crystal & space group & system & theory & remark & result & experimental value \\
\hline
cubic Pt3Bi2Se2 & No. 199 & -1% uniaxial strain along [110] & DFT (PBE) & - & theoretical density 11.82 g/cm³; average nearest-neighbor distance 2.569 Å; shortest Pt–X distance (X in the first shell) 2.461 Å; distance from platinum to the furthest atom in its first coordination sphere 2.466 Å; mean transverse normal strain 0.428 % & - \\
cubic CsSrI3 & No. 221 & - & DFT (PBEsol) & - & theoretical density 3.937 g/cm³; average nearest-neighbor distance 3.427 Å; lattice constant a 6.330 Å; mean bond length between the Sr site and its 6 nearest neighbours 3.165 Å & CsSrI3 (Cmcm): density 4.25 g/cm³ (single crystal, Eu-doped) \\
hexagonal Au2AgSn & No. 187 & - & DFT (PBEsol) & - & theoretical density 12.15 g/cm³; lattice constant a 4.200 Å; mean bond length between the Ag site and its 6 nearest neighbours 2.785 Å & - \\
tetragonal BaPbZr2O6 & No. 123 & - & DFT (PBE) & - & theoretical density 6.922 g/cm³; average nearest-neighbor distance 2.275 Å; lattice constant a 4.213 Å; cell length c 8.420 Å; mean bond length between the Zr site and its 6 nearest neighbours 2.106 Å & - \\
infinite-layer SrFeO2 & No. 123 & spins alternating (110) planes & DFT (PBE) & - & theoretical density 5.213 g/cm³; average nearest-neighbor distance 2.159 Å & - \\
tetragonal Fe7CoMnNi5 & No. 99 & - & DFT (PBEsol) & doubtful & theoretical density 8.892 g/cm³; average nearest-neighbor distance 2.455 Å; lattice constant a 2.458 Å; cell length c 24.66 Å; mean bond length between the Mn site and its 12 nearest neighbours 2.455 Å & - \\
In3GaTe4 & P3m1 & - & PBE+D3(BJ) & - & theoretical density 5.648 g/cm³; average nearest-neighbor distance 2.761 Å; lattice constant a 4.250 Å; cell length c 17.38 Å; mean bond length between the Te site and its 3 nearest neighbours 2.818 Å & - \\
cubic InS & No. 225 & - & DFT (PBEsol) & - & theoretical density 5.596 g/cm³; average nearest-neighbor distance 2.793 Å; lattice constant a 5.586 Å; mean bond length between the S site and its 6 nearest neighbours 2.793 Å & InS (Pnnm): density 5.18 g/cm³ \\